Simulation summary

* TaPtS4 (P2/m): optB88-vdW volume 20 Å³/atom
* Ti3IrSi4 (Pm), uniaxial [100] strain of -0.75%: r²SCAN volume 14 Å³/atom